r2SCAN+rVV10 run on trigonal Ba2PtIn2BiAs2 (space group P3m1, no. 156), (01-13) surface plane finished: surface energy γ = 0.69 J/m2
r2SCAN+rVV10 run on dimorphite (tetraarsenic trisulfide) (space group Pnma, no. 62) finished: rigidity modulus = 7 GPa, Young modulus = 17 GPa